Computed values

With r2SCAN+D3(BJ), we obtain for TaNbO2I4 (Cm, monoclinic) an energy of formation of -1.6 eV per atom. Calculations on Ca2ScO3 (Immm, orthorhombic) with MACE-MPA-0 (machine-learned potential) yield an energy of formation of -3.0 eV per atom. With mBEEF, we obtain for Ga8PAs5Sb2 (R3m, rhombohedral) (remark: doubtful: it includes the strain energy of another functional's geometry) an energy of formation of -0.3 eV per atom. With HSE, we obtain for RbSbF6 (R-3, rhombohedral) an energy of formation of -2.7 eV per atom. With GGA-PBEsol, we obtain for LaAuZnGa2 (I-4m2) an energy of formation of -0.6 eV per atom. Calculations on orthorhombic Sb2Se3 with SCAN (remark: doubtful: it includes the strain energy of another functional's geometry) yield an energy of formation of -0.2 eV per atom. In the lab, it shows a formation enthalpy of -0.265 eV/atom (298 K, high-temperature calorimetry). With GGA-PBEsol, we obtain for Ag2HgSnSSe3 (Cm, monoclinic) an energy of formation of -0.2 eV per atom. With MS-PBEl, we obtain for ZrSnO4 (I41/a, tetragonal) an energy of formation of -2.4 eV per atom. Calculations on RhNiAl2 (P4/mmm) with RPA@r2SCAN (remark: doubtful: it includes the strain energy of another functional's geometry) yield an energy of formation of -0.8 eV per atom. With PET-OMat-S (machine-learned potential), we obtain for RuAu5 (Cmmm) an energy of formation of 0.2 eV per atom. With MS-B86bl, we obtain for Mg4AlSn (P4/mmm, tetragonal) an energy of formation of 0.0 eV per atom. With r2SCAN+rVV10, we obtain for Mg3ZnO2S2 (C2, monoclinic) an energy of formation of -2.0 eV per atom. Calculations on CaScS2 (R-3m, rhombohedral) with GGA-PBEsol yield an energy of formation of -2.1 eV per atom. Calculations on SrPbCdO2ICl (Cm) with GGA-PBEsol yield an energy of formation of -1.6 eV per atom. With r²SCAN, we obtain for Sn5Se4Te (R-3m) an energy of formation of -0.4 eV per atom. With r2SCAN+rVV10, we obtain for tetragonal WO3 (P4/ncc, tetragonal) an energy of formation of -2.3 eV per atom. In the lab, WO3 (P21/c) shows a formation enthalpy of -842.91 kJ/mol (single crystal, 298.15 K, bomb calorimetry). With HSE, we obtain for Sr4CaO5 (I4/m) an energy of formation of -2.8 eV per atom. Calculations on HfPd2Al (P63/mmc, hexagonal) with GGA-PBEsol yield an energy of formation of -0.8 eV per atom. With BLYP+D3, we obtain for Rb4SSe (R-3m, rhombohedral) (remark: doubtful: it includes the strain energy of another functional's geometry) an energy of formation of -1.4 eV per atom. With HSE, we obtain for Tl2BaSn2Te4 (C2/m) an energy of formation of -0.7 eV per atom. Calculations on Mg2LiNi (P4/mmm, tetragonal) with rMS-RPBEl yield an energy of formation of 0.0 eV per atom. Calculations on InGa2SbAs4 (Pmm2, orthorhombic) with GGA-PBEsol yield an energy of formation of 0.0 eV per atom. With PET-MAD-S 1.6 (machine-learned potential), we obtain for Ti3Mo3PtAl (R3, rhombohedral) an energy of formation of -0.4 eV per atom. Calculations on Ga2Al5P4As3 (R3m, rhombohedral) with r²SCAN yield an energy of formation of -0.6 eV per atom.